Calculated properties

crystal	symmetry	theory	result	measured
orthorhombic Au₃SbO₆	No. 65	SevenNet-l3i5 (machine-learned potential)	softest optical mode frequency at q = 0 (negative if unstable) -191.9 cm^-1	-
CdS	Cmcm	RPA@r²SCAN	heat of formation -0.65 eV atom⁻¹	CdS (greenockite, P63mc): formation enthalpy = -161.9 kJ/mol (298.15 K)